With HSE06, we obtain for a (110)-oriented tetragonal Hf1 Ir2 Sc1 surface (P4/mmm) (film 4.4 angstroms in thickness) (remark: doubtful) a N(E) within ~0.2 eV of EF of 0.520 states/eV per atom.
With HSE12s, we obtain for Hf6GeAs2 (P-62m) a N(E) within ~0.2 eV of EF of 0.285 states/eV per atom.
Calculations on a (110)-oriented tetragonal Ba3 La1 Mg4 surface (P4/mmm) (film 14.6 angstroms in thickness) with optB88-vdW yield a N(E) within ~0.2 eV of EF of 1.029 states/eV per atom.
Calculations on orthorhombic Ag3 Au1 Mg1 (Cmcm) with PBEsol yield a N(E) within ~0.2 eV of EF of 0.286 states/eV per atom, a modulus of rigidity (Hill average) of 36.69 GPa, a polycrystalline Young's modulus (Hill) of 99.16 GPa, a Poisson's ratio from the Hill-averaged bulk and shear moduli of 0.351, a longitudinal sound speed in the polycrystalline material of 3.860 km/s and a transverse elastic wave velocity in the polycrystal of 1.848 km/s.
With HSE06, we obtain for the (010) surface of TaRu3Co2Al4 (Amm2) (6.3 Å film) a N(E) within ~0.2 eV of EF of 0.349 states/eV per atom, a spin polarisation near the Fermi level of 8.00 % and a maximum atom-resolved spin moment of 1.798 Bohr magnetons.
Calculations on a (11-20)-oriented trigonal B2 C2 Hf1 Sr1 surface (P-3m1) (film 7.4 angstroms in thickness) with r2SCAN yield a N(E) within ~0.2 eV of EF of 0.366 states/eV per atom.
Calculations on monoclinic Au3 Bi2 In2 (C2/m) with HSE06 yield a N(E) within ~0.2 eV of EF of 0.350 states/eV per atom.
With r2SCAN, we obtain for a (100)-oriented tetragonal Cu2 Ni5 Ti1 surface (I4/mmm) (film 7.2 angstroms in thickness) a N(E) within ~0.2 eV of EF of 0.731 states/eV per atom.
Calculations on a (110) slab of Nb1 Ti1 (t ≈ 10 Å, outermost Nb atoms replaced with Ga) with r2SCAN yield a N(E) within ~0.2 eV of EF of 1.059 states/eV per atom.
Calculations on an atomically thin sheet of trigonal Cr1 Ga2 S4 (P-3m1) (1-layer) with r²SCAN+rVV10 yield a N(E) within ~0.2 eV of EF of 0.527 states/eV per atom, a spin polarisation near the Fermi level of 78.55 % and a maximum atom-resolved spin moment of 3.504 Bohr magnetons.
With PBEsol, we obtain for a (10-10) slab of hexagonal SnAs (tin arsenide) (P63/mmc) (film 13.7 angstroms in thickness) a N(E) within ~0.2 eV of EF of 0.339 states/eV per atom.
Calculations on the (100) surface of Ta8W (I4/mmm) (19.6 Å film) with r2SCAN yield a N(E) within ~0.2 eV of EF of 0.910 states/eV per atom.
Calculations on a (10-11) slab of In2 Ti3 (film thickness ~8 Å, {411}-oriented with respect to the parent cubic axes, Tl in place of the outermost In) with MGGAC yield a N(E) within ~0.2 eV of EF of 0.674 states/eV per atom, a spin polarisation near the Fermi level of 8.52 % and a maximum atom-resolved spin moment of 1.080 Bohr magnetons.
Calculations on a (100) slab of Au1 Nb2 (t ≈ 8 Å, outermost Nb atoms replaced with Ta) with AM05 yield a N(E) within ~0.2 eV of EF of 0.774 states/eV per atom.
Calculations on tetragonal Pt3 Rh5 (P4/mmm) with vdW-DF3-opt1 yield a N(E) within ~0.2 eV of EF of 1.696 states/eV per atom.
With optB88-vdW, we obtain for the (010) surface of Hf5ZrRu6 (Cmmm) (6.8 Å film) (remark: doubtful) a N(E) within ~0.2 eV of EF of 0.721 states/eV per atom.
With HSE06, we obtain for a (110)-oriented tetragonal Ir1 Ni3 surface (P4/mmm) (film 5.5 angstroms in thickness) (remark: doubtful: the cells may be in different spin or electronic states, so their differences needn't come from the stated change) a N(E) within ~0.2 eV of EF of 0.244 states/eV per atom, a spin polarisation near the Fermi level of 9.37 % and a maximum atom-resolved spin moment of 1.151 Bohr magnetons.
With LDA, we obtain for a (10-10)-oriented hexagonal Al1 Mg1 Y1 surface (P63/mmc) (film 17.4 angstroms in thickness) a N(E) within ~0.2 eV of EF of 0.686 states/eV per atom.
With HISS, we obtain for a (001)-oriented orthorhombic Cu1 Pt1 Sb1 surface (Cmce) (film 9.7 angstroms in thickness) a N(E) within ~0.2 eV of EF of 0.352 states/eV per atom.
With HSE06, we obtain for tetragonal Mo1 W1 (P4/nmm) a N(E) within ~0.2 eV of EF of 0.399 states/eV per atom.
Calculations on a (10-10)-oriented hexagonal As1 Fe3 surface (P63/mmc) (film 8.7 angstroms in thickness) with PBEsol+SOC yield a N(E) within ~0.2 eV of EF of 0.756 states/eV per atom, a maximum atom-resolved spin moment of 2.483 Bohr magnetons and a maximum absolute local orbital moment of 0.060 Bohr magnetons.
With r2SCAN, we obtain for a (0001)-oriented hexagonal Ag3 In3 Zn1 surface (P63/mmc) (film 6.7 angstroms in thickness) a N(E) within ~0.2 eV of EF of 0.522 states/eV per atom.
With HISS+SOC, we obtain for a (11-20)-oriented hexagonal Au2 Ba1 Ga2 Hf1 surface (P-6m2) (film 6.7 angstroms in thickness) a N(E) within ~0.2 eV of EF of 0.374 states/eV per atom.
Calculations on a (100)-oriented tetragonal Ba1 Pt1 Si3 surface (I4mm) (film 4.4 angstroms in thickness) with GAM yield a N(E) within ~0.2 eV of EF of 0.562 states/eV per atom.